DFT results

We ran transition-state theory on HSE06-D3(BJ)//r2SCAN+rVV10 (no better than guessing on published processes) on the initial uptake of HfCl4 after the inhibitor butanethiol (100 Pa; a full layer wherever it stays) on wurtzite CoO(0001) with 5.7 bridging OH per nm² (a model of cobalt's native oxide) versus amorphous SiO2 with 4.1 OH per nm² (precursor gas at 10 Pa) (remark: r2SCAN+rVV10 missed its lab check on sticking probabilities; first steps on ideal surfaces, not a film's selectivity; one patch of a glass that a learned potential made; the limits are for a further step that takes 1 s or no time; the slab has a lower form; this approach missed its lab check on selectivity; uptake on oxidised Co may be too low) and found that its lower limit of log10 of the uptake rate on oxidised Co over that on SiO2 (150 °C) is -37.9, its lower limit of log10 of the uptake rate on oxidised Co over that on SiO2 (250 °C) is -31.6, its lower limit of log10 of the uptake rate on oxidised Co over that on SiO2 (350 °C) is -27.3, its upper limit of log10 of the uptake rate on oxidised Co over that on SiO2 (150 °C) is -34.2, its upper limit of log10 of the uptake rate on oxidised Co over that on SiO2 (250 °C) is -28.6 and its upper limit of log10 of the uptake rate on oxidised Co over that on SiO2 (350 °C) is -24.7.